Within GGA-PBE, Al5P4As (I-4) (-1% biaxial strain in the (001) plane) is found to have a direction-averaged hole mass mh (harmonic mean) of 0.336 mₑ.

InYAl2N4 (Pm) was studied in mBJ, where its direction-averaged hole mass mh (harmonic mean) equals 1.443 mₑ.

ordered PbS0.25Te0.75 (Pm) was studied in GGA-PBEsol (remark: doubtful), where its direction-averaged hole mass mh (harmonic mean) equals 0.141 mₑ.

CaMg2Sb2 (P-3m1) (+2.4% strain along [1-100], no Poisson relaxation) was studied in PBE+D3, where its direction-averaged hole mass mh (harmonic mean) equals 0.188 mₑ, its strain energy per atom equals 3.140 meV per atom and its axial stress under uniaxial loading (tensile positive) equals 1.948 GPa.